Simulation summary

rev-vdW-DF2 run on Ru(cymene)(chd) adsorbed on Ru(10-15) precovered with 5.9 O per nm², 1.69 nm² cell, chd: 1,3-cyclohexadiene, cymene: p-cymene (remark: the layer rearranges into a higher form than its reference, and a lower one may exist; an adsorbed state may be short-lived; it may split as it lands; the search may have missed a lower arrangement of the layer) finished: net atoms-in-molecules (AIM) charge of the adsorbate = -0.14 e, ΔWF on adsorption = -1.36 eV, ω_max of the adsorbate (harmonic) = 3072 cm⁻¹
r2SCAN+rVV10 run on CF4 adsorbed on Si-CH3-terminated a-SiO2 (4.1 Si-CH3 nm⁻²), coverage 0.69 per nm², intact (remark: one small patch, and a learned potential made the glass) finished: net QTAIM charge of the adsorbate = -0.02 e, change in vacuum level on adsorption = 0.02 eV